First-principles data

BeTlCl3 (110) (C2/m, #12), 20.4 Å thick layer | DFT (PBEsol) | calculated E_gap 4.1 eV
Sc5RhPd4 (P4/mmm, #123) | HISS | calculated E_gap 0.0 eV
TaTe4I (P-1, #2), 2D form, N = 2 layers | rVV10 | calculated E_gap 0.5 eV
Sn3Se2S4 (P-1, #2), 2D form, N = 2 layers | HSE06@PBE | calculated E_gap 2.0 eV
BaCuSbSe3 (P21/m, #11) | HSE06 hybrid DFT | calculated E_gap 1.3 eV
Sc2PSb (C2/m, #12) | optB88-vdW | calculated E_gap 0.0 eV
LiAgAl2S4 (I-4) | HSE06 hybrid DFT | calculated E_gap 3.9 eV
NbV4Mn5 (110) (P4/mmm, #123), 8.1 Å thick layer | DFT (PBEsol) (remark: doubtful) | calculated E_gap 0.0 eV